First-principles data

At the PBEsol ΔSCF on r2SCAN+rVV10 geometries level, a W atom (in C4O4W; bonded to 4 C, and to 2 W of the surface) of the adsorbed product of the step W(CO)5* → W(CO)4* + CO* (earlier: W(CO)6 dissociates at its bond to CO) on W(110) (clean surface) (coverage 0.88 per nm²) (remark: its lab check passed, but had no case like this; the product may have lower forms; less sure for a transition metal in a compound) shows a W 4f7/2 core-level binding energy relative to EF (calibrated against one experimental peak) of 31.15 eV and a W 4f7/2 CLS relative to the substrate component of -0.24 eV.